vanadium nitride VN (P6̄m2, hexagonal), Pt dissolved, rich limits from the elemental reference phases or the onset of spontaneous vacancy formation, neglecting secondary compound phases by DFT-r2SCAN (remark: this method missed its lab check; this route is in doubt) => activation energy for V-vacancy-mediated diffusion at equilibrium under V-rich conditions, referenced to the most stable site 6.54 eV, equilibrium activation energy Q for diffusion via V vacancies in the N-rich limit, measured from its lowest-energy site 3.83 eV